{"compound": "(101) surface of α-cristobalite SiO2 with 4.9 Q³ silanols per nm²", "system": "reaction O-GaMe2* + iPrOH → O-GaMe(OiPr)* + CH4 (co-reactant's ligand exchange; following O-H* + GaMe3 → O-GaMe2* + CH4; the grafted Ga is bonded to one O and one OH of the surface), cell area 1.63 nm²", "method": "RPBE//r²SCAN+rVV10", "remark": "not checked against measurements", "adsorption energy before reaction (negative if bound) [eV]": -0.23, "reaction energy (from the separated reactants to the separated products) [eV]": -0.81, "reaction energy (from the separated reactants to the separated products, at the best site found) [eV]": -0.90, "reaction energy (from the separated reactants to the adsorbed products, before desorption) [eV]": -0.46, "desorption energy of the gaseous product [eV]": -0.35}
{"compound": "otherwise clean AlAs(110)", "system": "reaction AsH2C(CH3)3(g) + Cl* → AsHC(CH3)3* + HCl(g) (exchange with a surface group; the molecule's H atom bonds to the surface group's Cl atom, and the rest of the molecule stays on the surface) at a surface Al atom, a neighbouring As bears H, 1.36 nm² cell", "method": "RPBE//r²SCAN+rVV10", "remark": "not checked against measurements", "adsorption energy before reaction (negative if bound) [eV]": -0.31, "reaction energy (from the separated reactants to the separated products) [eV]": 1.55}
{"compound": "Ge(111) with a monolayer of H (one on each outermost Ge atom)", "system": "etch step F2(g) → F (on a further Ge) + F (on the site's neighbour Ge and the site's own Ge), with the surface's Ge-Ge (the named bond) parted (the first reaction of F2 near the Ge-Ge back bond of (*Ge)2GeF2; once the site has reacted with 1 HF), cell area 1.25 nm²", "method": "RPBE//r²SCAN+rVV10", "remark": "not checked against measurements", "adsorption energy before reaction (negative if bound) [eV]": 0.04, "reaction energy (from the separated reactants to the product) [eV]": -3.80}
{"compound": "clean silicon (001) surface with a 2×1 reconstruction", "system": "reaction Si4H10(g) → Si2H5* + Si2H5* (dissociative adsorption; the two halves go to the two atoms of one dimer) at whichever two nearby dimer atoms give the lowest path (bare Si and bare Si), 2.36 nm² supercell", "method": "HSE06-D3(BJ)//r²SCAN+rVV10", "remark": "not checked against measurements", "adsorption energy before reaction (negative if bound) [eV]": -1.29, "reaction energy (from the separated reactants to the product) [eV]": -3.25, "reaction energy (from the separated reactants to the product, at the best site found) [eV]": -3.26}